Simulation summary

formula; symmetry; case; theory; remark; result
Ba₃Fe₂NbS₉; P3̄m1; -; PBEsol+DMFT; -; "largest lasting moment of a d shell in the paramagnet 2.872 μB; largest instantaneous moment of a d shell 3.061 μB"
Co₅Mo₂Ru; Amm2; -; PBEsol+DMFT; -; "largest lasting moment of a d shell in the paramagnet 0.316 μB; largest instantaneous moment of a d shell 1.772 μB; mass enhancement of the quasiparticles 1.506"
CoAg8; I4/mmm; -; PBEsol+DMFT; -; "largest lasting moment of a d shell in the paramagnet 1.866 μB; largest instantaneous moment of a d shell 1.946 μB"
Mo₅TaTi; Fmm2; -; PBEsol+DMFT; -; "largest lasting moment of a d shell in the paramagnet 0.196 μB; largest instantaneous moment of a d shell 1.760 μB; mass enhancement of the quasiparticles 1.120"
Co₃Ni₄RuSi₄; Cc; -; PBEsol+DMFT; -; "largest lasting moment of a d shell in the paramagnet 0.343 μB; largest instantaneous moment of a d shell 1.430 μB; mass enhancement of the quasiparticles 1.466"
C₁₄H₁₆Cu₂N₈S₄; P1̄; at 0.5 GPa; PBEsol+DMFT; -; "largest lasting moment of a d shell in the paramagnet 0.107 μB; largest instantaneous moment of a d shell 0.431 μB"
MgRh4Al3; Cmmm; +0.5% biaxial strain in the (001) plane; PBEsol+DMFT; -; "largest lasting moment of a d shell in the paramagnet 0.029 μB; largest instantaneous moment of a d shell 1.090 μB; mass enhancement of the quasiparticles 1.075"
FeMg₄STe₄; I4̄; -; PBEsol+DMFT; -; "largest lasting moment of a d shell in the paramagnet 3.855 μB; largest instantaneous moment of a d shell 3.879 μB"
MgMo₂N₄Zn; P3̄m1; -2.4% uniaxial strain along [0001]; PBEsol+DMFT; -; "largest lasting moment of a d shell in the paramagnet 0.052 μB; largest instantaneous moment of a d shell 1.653 μB"
CrS₄Zn₂; Ama2; -; PBEsol+DMFT; -; "largest lasting moment of a d shell in the paramagnet 2.034 μB; largest instantaneous moment of a d shell 2.596 μB"
Mo₂O₄Zn; Fd3̄m; +0.75% uniaxial strain along [110]; PBEsol+DMFT; -; "largest lasting moment of a d shell in the paramagnet 0.460 μB; largest instantaneous moment of a d shell 1.794 μB; mass enhancement of the quasiparticles 1.519"
ZrV2S; Cmcm; on the lattice of ZrTi2S; PBEsol+DMFT; -; "largest lasting moment of a d shell in the paramagnet 0.212 μB; largest instantaneous moment of a d shell 1.905 μB; mass enhancement of the quasiparticles 1.260"
Ba₂MnO₆V; Fm3̄m; at 10 GPa; PBEsol+DMFT; -; "largest lasting moment of a d shell in the paramagnet 2.866 μB; largest instantaneous moment of a d shell 3.070 μB"
Pd₂Ti; I4/mmm; -; PBEsol+DMFT; -; "largest lasting moment of a d shell in the paramagnet 0.136 μB; largest instantaneous moment of a d shell 1.591 μB; mass enhancement of the quasiparticles 1.145"
Co3Rh5; P4/mmm; -; PBEsol+DMFT; -; "largest lasting moment of a d shell in the paramagnet 0.802 μB; largest instantaneous moment of a d shell 1.696 μB; mass enhancement of the quasiparticles 1.817"
Ti2Al3; I4/mmm; -; PBEsol+DMFT; -; "largest lasting moment of a d shell in the paramagnet 0.195 μB; largest instantaneous moment of a d shell 1.642 μB; mass enhancement of the quasiparticles 1.188"
CaFeOTe; P2₁/m; -; PBEsol+DMFT; -; "largest lasting moment of a d shell in the paramagnet 3.768 μB; largest instantaneous moment of a d shell 3.803 μB"
C₅Si₂TiV₂; P3m1; -; PBEsol+DMFT; -; "largest lasting moment of a d shell in the paramagnet 0.245 μB; largest instantaneous moment of a d shell 1.696 μB; mass enhancement of the quasiparticles 1.186"
CoFe₂; P3̄m1; -; PBEsol+DMFT; -; "largest lasting moment of a d shell in the paramagnet 1.913 μB; largest instantaneous moment of a d shell 2.413 μB"
Au₆LiMn; C2/m; on the lattice of MnAu6Zn; PBEsol+DMFT; -; "largest lasting moment of a d shell in the paramagnet 3.886 μB; largest instantaneous moment of a d shell 3.966 μB"
H₆Mg₂Ru; Fm3̄m; -1% uniaxial strain along [111]; PBEsol+DMFT; -; "largest lasting moment of a d shell in the paramagnet 0.034 μB; largest instantaneous moment of a d shell 1.198 μB"
Co₂Fe₅Pd; I4̄m2; -; PBEsol+DMFT; doubtful: the cells may differ in a second way, such as a distortion that only some of them made, so their differences needn't come from the stated change; "largest lasting moment of a d shell in the paramagnet 2.314 μB; largest instantaneous moment of a d shell 2.626 μB"
AlAuSe₄Ti; I4̄; -; PBEsol+DMFT; -; "largest lasting moment of a d shell in the paramagnet 0.036 μB; largest instantaneous moment of a d shell 1.491 μB"
IrNi₅; C2/m; -1.6% uniaxial strain along [001]; PBEsol+DMFT; -; "largest lasting moment of a d shell in the paramagnet 0.251 μB; largest instantaneous moment of a d shell 1.056 μB; mass enhancement of the quasiparticles 1.663"
Au₃V; P6₃/mmc; -; PBEsol+DMFT; not the ground state; "largest lasting moment of a d shell in the paramagnet 3.128 μB; largest instantaneous moment of a d shell 3.336 μB"
Au₃Co₂Ti₃; P6̄2m; at 4 GPa; PBEsol+DMFT; -; "largest lasting moment of a d shell in the paramagnet 0.125 μB; largest instantaneous moment of a d shell 1.629 μB; mass enhancement of the quasiparticles 1.211"
FeRhZr₄; I422; -; PBEsol+DMFT; -; "largest lasting moment of a d shell in the paramagnet 0.307 μB; largest instantaneous moment of a d shell 1.798 μB; mass enhancement of the quasiparticles 1.111"
Pt₅Rh₂; C2/m; -1% uniaxial strain along [100]; PBEsol+DMFT; -; "largest lasting moment of a d shell in the paramagnet 0.256 μB; largest instantaneous moment of a d shell 1.309 μB; mass enhancement of the quasiparticles 1.119"
VSnGe; P3112; -; PBEsol+DMFT; -; "largest lasting moment of a d shell in the paramagnet 0.478 μB; largest instantaneous moment of a d shell 2.020 μB; mass enhancement of the quasiparticles 1.440"
V2Fe2PtNi3; I4mm; -; PBEsol+DMFT; -; "largest lasting moment of a d shell in the paramagnet 2.193 μB; largest instantaneous moment of a d shell 2.560 μB"
VTe2; P-3m1; -; PBEsol+DMFT; -; "largest lasting moment of a d shell in the paramagnet 1.126 μB; largest instantaneous moment of a d shell 2.175 μB; mass enhancement of the quasiparticles 2.104"
Fe₂MnPt; I4̄m2; on the lattice of MoFe2Pt; PBEsol+DMFT; -; "largest lasting moment of a d shell in the paramagnet 3.208 μB; largest instantaneous moment of a d shell 3.477 μB"